DFT results

Task: estimate the HSE result for monoclinic CsKCd₂SPo₂ (Cm, no. 8) (biaxially strained by +1.2% in the (001) plane).
Answer: distance from sulfur to the furthest atom in its first coordination sphere 2.521 Å and ε⊥ (normal to the (001) plane) -1.126 %

Q: What does revTPSS give for cubic CaCu₄In (F4̄3m, no. 216)?
A: The calculated bandgap energy is 0.00 eV.

Task: estimate the HSE result for MgZnPbSnS4 (P2/m).
Answer: calculated direct band gap 0.753 eV

Task: estimate the vdW-DF3-opt1 result for rhombohedral YPdGe₂ (R3̄m, no. 166).
Answer: heat of formation -0.77 eV atom⁻¹

Q: What does GGA-PBEsol give for Na3ScP2O8 (C2/m)?
A: The static dielectric constant ε0 is 14.0.

Task: estimate the PBEsol+DMFT result for cubic Nb₃AuN (Pm3̄m, no. 221).
Answer: largest local d moment surviving at long times in the paramagnet 0.131 μB, maximum short-time (τ = 0) d-shell moment 1.720 μB and quasiparticle mass enhancement factor m*/mb 1.138

Task: estimate the r2SCAN-L result for orthorhombic La₂YC₃O₉F₃ (Amm2, no. 38).
Answer: atomic volume 11.9 Å^3/atom

Q: What does GGA-PBEsol give for rhombohedral KLi₂As (R3m, no. 160) (remark: doubtful: the gap is so narrow that the bands may be inverted)?
A: The reciprocal of the direction-averaged inverse hole effective mass is 0.505 m0.

Q: What does r²SCAN give for cubic Ca₂AlAsO₆ (Fm3̄m, no. 225) (keeping the Sr₂AlAsO₆ lattice)?
A: The lowest q = 0 optical phonon frequency ν_opt (minus sign if imaginary) is -171.4 cm-1, the orientationally averaged electronic relative permittivity εr,∞ is 3.725, the long-wavelength index of refraction (isotropic average) is 1.930 and the birefringence n∥ − n⊥ relative to the optic axis is 0.000.

Q: What does r²SCAN give for Rh2O3(II)-type gallium oxide (+1% [001] uniaxial strain) (remark: without LO-TO splitting)?
A: The ω_max(Γ) is 724 cm-1.
As measured, unstrained Ga2O3 (β, C2/m) has a highest zone-centre phonon of 763 cm⁻¹ (298 K, Ag(10), highest Raman-active mode).

Q: What does r²SCAN give for tetragonal Co₄Al₃Sn (P4/mmm, no. 123)?
A: The elastic tensor component C33 is 282.1 GPa, the elastic tensor component C44 is 90.52 GPa, the Poisson's ratio (Voigt–Reuss–Hill average) is 0.278, the polycrystalline longitudinal elastic wave velocity vl is 6.541 km/s, the transverse wave speed cT in a polycrystalline solid is 3.626 km/s and the θD from the mean sound velocity is 523.0 K.

Q: What does r2SCAN+D3(BJ)-ATM give for orthorhombic ordered HgS₀.₇₅Te₀.₂₅ (Amm2, no. 38)?
A: The atomic volume is 27.9 Å^3/atom.